Simulation summary

Q: What does DFT (LDA) give for SiGe7 in P3m1 (-3% uniaxial strain along [0001])?
A: The average volume per atom is 21.4 Å³ per atom.

Q: What does PBE+U give for CoFeMg8O10 in No. 8?
A: The average volume per atom is 12.3 Å³ per atom.

Task: estimate the PBE+D3(BJ) result for MoWS2Se2 in No. 8 (-0.5% isotropic strain within the (100) plane).
Answer: average volume per atom 18.4 Å³ per atom

Task: estimate the DFT (r2SCAN) result for Co3HfP2 in No. 191 (remark: doubtful).
Answer: average volume per atom 12.3 Å³ per atom